{"compound": "tetragonal RbLuW2O8", "space_group": "#126", "method": "HSE", "formation enthalpy [eV/atom]": -2.52}